First-principles data

Compound; Case; Theory; Remark; Result
the reaction Al(CH3CH(CH2)CH3)2(Me-amd)* → Al(CH3CH(CH2)CH3)(Me-amd)* + CH3CH(CH2)CH3* on Al/Rh-terminated RhAl(110); Me-amd: N,N'-dimethylacetamidinate; rev-vdW-DF2; this method puts whole depositions too far uphill; reaction energy (each species adsorbed separately) -0.39 eV
bare Cu(100); "reaction HfCl4 → HfCl3* + Cl* at a full inhibitor layer of aniline (bound by aniline → C6H6N* + ½ H2; 3.9 per nm²), 1.01 nm² cell"; rev-vdW-DF2//r2SCAN+rVV10; "not checked against measurements; the inhibitors move aside, over an unknown barrier"; reaction energy (from the separated reactants to the adsorbed products) -0.38 eV
reaction RhCp(CO)* → Rh(Cp)* + CO* on Rh(111); -; r2SCAN+rVV10//rev-vdW-DF2; "this method puts whole depositions too far uphill; the slab's lower magnetic state isn't used"; reaction energy (each species adsorbed separately) 0.11 eV
a-TiO₂ with an OH site density of 4.1 sites/nm²; "reaction O-[C3H9Si]* + Hf(NMe2)4 → O-Hf(NMe2)3* + [C3H9Si]NMe2 (Hf(NMe2)4 = tetrakis(dimethylamido)hafnium) at a full inhibitor layer of (dimethylamino)trimethylsilane (bound by SiMe3(NMe2) + H* → SiC3H9* + C2H7N; 3.4 per nm²), slab cell with a surface area of 1.46 nm²"; rev-vdW-DF2//r2SCAN+rVV10; "not checked against measurements; one patch of a glass that a learned potential made"; "reaction energy (from the separated reactants to the adsorbed products) -0.04 eV; reaction energy (from the separated reactants to the separated products) -0.45 eV"
the reaction Si3H8* → SiH3SiHSiH3* + H* on Si-terminated CoSi2(111) precovered with 16.1 Si per nm²; 1.12 nm² cell; r2SCAN+rVV10//rev-vdW-DF2; not checked against measurements; reaction energy (each species adsorbed separately) -1.22 eV
Ru(0001) + 6.0 Cl nm⁻² (terrace); etch step *RuO2Cl + *Cl → RuO2Cl2(g) (the Ru is an adatom, and takes Cl from the terrace), A = 1.01 nm² per surface cell; rev-vdW-DF2//r2SCAN+rVV10; "not checked against measurements; its electronic state is in doubt"; "reaction energy (to the separated products) 4.21 eV; reaction energy (to the adsorbed products, before desorption) -0.12 eV; desorption energy of the gaseous product 4.33 eV"
fluorinated β-Ga2O3(010), with 11.6 F per nm²; "ligand transfer F* + BCl3 → Cl* + BFCl2, which hands Cl to a top Ga atom (originally bonded to 3 F and 2 O; already with 2 Cl in place of as many F), 1.37 nm² cell"; rev-vdW-DF2//r2SCAN+rVV10; "not checked against measurements; the ligand ends on another atom; the surface is metastable, as it has a lower form"; reaction energy (from the separated reactants to the separated products) -0.89 eV
the reaction SiH3SiH2SiH2* → SiH3SiH2* + SiH2* on Si-terminated hexagonal MoSi2(10-11); -; rev-vdW-DF2; "not checked against measurements; a bond is so stretched that an adsorbate may be little more than its pieces"; reaction energy (each species adsorbed separately) -0.64 eV
bare a-HfO₂; reaction MoO2Cl2 → MoO2Cl* + Cl*, slab cell with a surface area of 1.19 nm²; rev-vdW-DF2//r2SCAN+rVV10; "not checked against measurements; one patch of a glass that a learned potential made; the path is probably at a poor site"; reaction energy (from the separated reactants to the adsorbed products) -2.39 eV
decomposition of surface-bound SiCl₄ to surface-bound SiCl₃ and chlorine adatom on Ir(111); -; rev-vdW-DF2; not checked against measurements; reaction energy (each species adsorbed separately) -1.52 eV
otherwise H-covered Si(001)-2×1 with unrebonded SB steps; "reaction SiH2CH3* + H* → SiH2* + CH4(g) (elimination from an adsorbed fragment; the group's CH3 leaves with the other site's H) at two neighbouring atoms of a step's edge (Si-SiH2CH3 and Si-H), 4.73 nm² cell"; RPBE//r2SCAN+rVV10; "not checked against measurements; the path's product lies well above the lowest"; "reaction energy (to the separated products) 1.73 eV; reaction energy (to the adsorbed products, before desorption) 1.80 eV; desorption energy of the gaseous product -0.07 eV"
BH₃* → BH₂* + H* on Mo(110) precovered with 2.9 (CH₃)₃CN/nm²; lateral cell area: 1.75 nm²; RPBE//rev-vdW-DF2; not checked against measurements; reaction energy (each species adsorbed separately) -0.29 eV
amorphous Ta2O5 with 4.7 OH per nm², carrying the product of O-H* + Ru(dmbd)(CO)3 → O-Ru(CO)3(dmbd·H)*; reaction Ru(CO)3(dmbd·H)* + H2 → RuH(CO)3(dmbd·H)* + H* (with that H on an atom that held the fragment), slab cell with a surface area of 1.27 nm²; r2SCAN+rVV10; "not checked against measurements; a product has no bond to the surface, and might desorb; one patch of a glass that a learned potential made; other bonds change too; the precursor's own reaction is doubtful; the slab has a lower form"; reaction energy (from the separated reactants to the adsorbed products) -0.10 eV
the reaction WH2Cp2* + H* → WHCp2* + H2* on W(110); -; RPBE//rev-vdW-DF2; this method puts whole depositions too far uphill; reaction energy (each species adsorbed separately) 0.78 eV
bare amorphous Al2O3; "reaction [C4H12NSi]* + MoCl5 → Cl* + [C4H12NSi]MoCl4* at a full inhibitor layer of (dimethylamino)trimethylsilane (bound by SiMe3(NMe2) → SiC4H12N* + CH3*; 0.9 per nm²), 1.11 nm² cell"; optB88-vdW//r2SCAN+rVV10; "not checked against measurements; in the adsorbed product the ligand only bridges to the surface; one patch of a glass that a learned potential made"; reaction energy (from the separated reactants to the adsorbed products) -0.40 eV
a-SiO₂ with an OH site density of 4.1 sites/nm²; "reaction O-[C5H13O2Si]* + HfCp(NMe2)3 → O-Hf(C5H5)(NMe2)2* + [C5H13O2Si]NMe2 (HfCp(NMe2)3 = (cyclopentadienyl)tris(dimethylamido)hafnium) at a full inhibitor layer of trimethoxy(propyl)silane (bound by Si(nPr)(OMe)3 + H* → SiC5H13O2* + CH4O; 2.8 per nm²), less one molecule per cell,, slab cell with a surface area of 1.45 nm²"; optB88-vdW//r2SCAN+rVV10; "not checked against measurements; one patch of a glass that a learned potential made; the separated products may be too high; the slab has a lower form"; reaction energy (from the separated reactants to the separated products) 0.03 eV
OH-functionalized 4H-SiC(0001) with one group on each top-layer Si atom; reaction O-H* + MoOCl4 → O-MoOCl3* + HCl, slab cell with a surface area of 0.98 nm²; HSE06-D3(BJ)//r2SCAN+rVV10; "not checked against measurements; on the hexagonally stacked one of this polytype's two terraces"; "reaction energy (from the separated reactants to the adsorbed products) 0.31 eV; reaction energy (from the separated reactants to the separated products) 0.58 eV; reaction energy (from the separated reactants to the separated products, with the surface annealed) 0.08 eV; desorption energy of the gaseous product 0.27 eV"
splitting of chemisorbed CHC into adsorbed C2 and a hydrogen adatom on Si-terminated C54-type TiSi₂(111); -; optB88-vdW//rev-vdW-DF2; not checked against measurements; reaction energy (each species adsorbed separately) 0.41 eV
2×1 reconstruction of the Si₀.₅Ge₀.₅ (100) surface terminated with one hydrogen per dimerized atom; reaction Ru(tmm)(CO)3 → Ru(tmm)(CO)2* + CO (Ru(tmm)(CO)3 = tricarbonyl(trimethylenemethane)ruthenium), slab cell with a surface area of 1.22 nm²; r2SCAN+rVV10; "not checked against measurements; one random arrangement of the alloy"; "reaction energy (from the separated reactants to the adsorbed products) 0.42 eV; reaction energy (from the separated reactants to the separated products) 0.57 eV; desorption energy of the gaseous product 0.15 eV"
(0001) surface of β-Si₃N₄ with 6.0 NH₂ nm⁻² and 6.0 NH nm⁻²; etch step (*N)2(*NH)SiF + CHF3(g) → (*N)2SiF2 + *NH(CHF2) (CHF3 breaking the Si-N back bond (to *NH)), A = 1.50 nm² per surface cell; RPBE//r2SCAN+rVV10; "not checked against measurements; other bonds change too"; reaction energy (from the separated reactants to the product, at the best site found) 3.31 eV
the reaction Zr(N(CH3)2)(Cp)* → Zr(Cp)* + N(CH3)2* on Si-terminated ZrSi2(021) (axes c < a < b); -; r2SCAN+rVV10//rev-vdW-DF2; this method puts whole depositions too far uphill; reaction energy (each species adsorbed separately) -0.79 eV
elementary step CCHCHC_ad → 2 CHC_ad on Si-terminated NbSi₂(101̄2); -; RPBE//rev-vdW-DF2; not checked against measurements; reaction energy (each species adsorbed separately) -0.07 eV
the reaction MoO(HCl)NCl* → MoONCl* + HCl* on Mo/N-terminated β-Mo2N(001); -; r2SCAN+rVV10//rev-vdW-DF2; "this method puts whole depositions too far uphill; a bond is so stretched that an adsorbate may be little more than its pieces"; reaction energy (each species adsorbed separately) 0.02 eV
otherwise hydrogen-covered InN(0001) surface; "reaction Al(CH3)3(g) + NH2* → NH(Al(CH3)2)* + CH4(g) (exchange with a surface group; the two bonds swap partners) at a surface In atom, three out of four top-layer atoms carry H, as does an In next to the site, 1.30 nm² simulation cell"; RPBE//r2SCAN+rVV10; "not checked against measurements; other bonds change too; the surface rearranged as it relaxed"; "reaction energy (from the separated reactants to the separated products) -0.59 eV; reaction energy (from the separated reactants to the adsorbed products, before desorption) -0.49 eV; desorption energy of the gaseous product -0.09 eV"
decomposition of surface-bound SiCl₃ to surface-bound SiCl₂ and chlorine adatom on Co(0001); -; rev-vdW-DF2; not checked against measurements; reaction energy (each species adsorbed separately) -0.60 eV
bare IrO2(110); "etch step *Ir + *OH + HCl(g) → *Ir-Cl + H2O(g) (HCl turning OH into H2O; once the site has reacted with 1 HCl), 1.20 nm² cell"; rev-vdW-DF2//r2SCAN+rVV10; "not checked against measurements; its electronic state is in doubt"; reaction energy (from the separated reactants to the separated products) 0.70 eV
elementary step CHCHC(CHC)CHC* + * → CCHCCHC* + C₂H₂* on Ni(111); -; optB88-vdW//rev-vdW-DF2; not checked against measurements; reaction energy (each species adsorbed separately) -0.01 eV
the reaction AlH(CH3)* → Al(CH3)* + H* on Al-terminated θ-CuAl2(001); -; rev-vdW-DF2; this method puts whole depositions too far uphill; reaction energy (each species adsorbed separately) 0.34 eV
elementary step SiH₃Cl* + * → SiH₂Cl* + H* on TaSi₂(101̄2) with Si termination; -; RPBE//rev-vdW-DF2; not checked against measurements; reaction energy (each species adsorbed separately) -0.33 eV
bare TiN(100) slab; "reaction [C4H9S]* + ZrCl4 → Cl* + [C4H9S]ZrCl3 at a full inhibitor layer of butanethiol (bound by BuSH → C4H9S* + ½ H2; 5.6 per nm²), slab cell with a surface area of 1.78 nm²"; optB88-vdW//r2SCAN+rVV10; "not checked against measurements; in the adsorbed product the ligand only bridges to the surface; other bonds change too; the reference layer relaxed to a lower form"; reaction energy (from the separated reactants to the adsorbed products) 0.66 eV